crystal, space group, system, theory, remark, result
TaW₂SnS₈, "Imm2, orthorhombic", "Fᵢ⁰, cell size N_atoms = 24", HSE06, "doubtful: the cells may differ in a second way, such as a distortion that only some of them made, so their differences needn't come from the stated change", electronic DOS in a window of about ±0.4 eV centered on the Fermi energy 0.054 states/eV per atom
Ti₂GaN MAX phase, -, "Sb_{Ga}, 1/8 substitution", r2SCAN, -, electronic DOS in a window of about ±0.4 eV centered on the Fermi energy 0.440 states/eV per atom
Pt2Ni6Ge3Si5, Pm, "neutral Ni vacancy (site 4 of 6), 32-atom cell", PBEsol, -, electronic DOS in a window of about ±0.4 eV centered on the Fermi energy 0.323 states/eV per atom
ordered Ge₀.₁₂₅Si₀.₈₇₅, "R-3m, rhombohedral", "Sb_{Si} (next to 6 Si), 1/28 substitution", GFN1-xTB (tight binding), -, electronic DOS in a window of about ±0.4 eV centered on the Fermi energy 0.704 states/eV per atom
Mg₂Hf₂Pt₃, "R3m, rhombohedral", -, LDA, -, electronic DOS in a window of about ±0.4 eV centered on the Fermi energy 0.419 states/eV per atom
ScHfCoZn, "P4mm, tetragonal", "Zr_{Hf}, 25% Zr substitution", MS-B86bl, -, electronic DOS in a window of about ±0.4 eV centered on the Fermi energy 0.577 states/eV per atom; degree of spin polarisation around E_F 14.16 %
LiFePb₂O₆, "R3, rhombohedral", -, PBEsol, -, electronic DOS in a window of about ±0.4 eV centered on the Fermi energy 0.311 states/eV per atom; degree of spin polarisation around E_F -61.75 %; maximum atom-resolved spin moment 1.393 μB
IrPd₃Ge₂Si₂, "Pm, monoclinic", "As_{Ge} (site 2 of 2), 25% As substitution", PBEsol, -, electronic DOS in a window of about ±0.4 eV centered on the Fermi energy 0.280 states/eV per atom